Simulation summary

(110) BaSrO$_2$ surface (P4/mmm, No. 123), 10.7 Å film by DFT-r2SCAN -> ionization energy 3.11 eV